DFT results

When O interstitial in 10:1:1 (In:Ga:Zn) amorphous In-Ga-Zn oxide (at a site where it rests at charge 0 as a peroxide ion, with O bonded to In at 2.23 Å, In at 2.25 Å, and O bonded to Zn at 1.97 Å, In at 2.26 Å, In at 2.41 Å, Fermi level at the conduction band minimum, against ½O2) is calculated with DD-PBE0 (remark: a learned potential made the glass; not checked against measurements, and a related check on crystals missed; one site in one model), the formation energy of the defect in the 0 charge state is 0.93 eV and the formation energy of the defect in the -2 charge state is -0.44 eV.
When F_i in a-In-Ga-O (In:Ga = 1:1) (at a site where it rests at charge -1 as a fluoride ion, with F bonded to Ga at 1.99 Å, Ga at 2.07 Å, Fermi level at the conduction band minimum, against ½F2) is calculated with HSE06 (relaxed in HSE06) (remark: a learned potential made the glass; not checked against measurements; one site in one model), the formation energy of the defect in the -1 charge state is -3.20 eV.